Calculated properties

ordered W₀.₃₇₅Mo₀.₆₂₅ [Im3̄m, #229]; PET-OMAD-S (machine-learned potential) (remark: without LO-TO splitting); ω_max(Γ): 256 cm^-1